Computed values

- BaPdGa6 [P4/mmm]: linear response in r2SCAN electron-phonon mass enhancement parameter λ 0.48
- V4AlC3 MAX phase [P63/mmc]: linear response in r2SCAN electron-phonon mass enhancement parameter λ 0.23
- Ni$_2$P$_2$YZr [P6$_3$/mmc]: linear response in r2SCAN electron-phonon mass enhancement parameter λ 0.31
- MgN$_5$Zr$_4$ [I4/m]: linear response in r2SCAN electron-phonon mass enhancement parameter λ 0.51
- AlC$_4$Zr$_3$ [Pm-3m]: linear response in r2SCAN electron-phonon mass enhancement parameter λ 0.54
- N$_4$Sc$_3$Ta [Cmmm]: linear response in PBEsol electron-phonon mass enhancement parameter λ 0.47
- N$_7$OTi$_8$ [Fm-3m]: linear response in r2SCAN electron-phonon mass enhancement parameter λ 0.66
- Ti3ON [R3c]: linear response in PBEsol electron-phonon mass enhancement parameter λ 0.60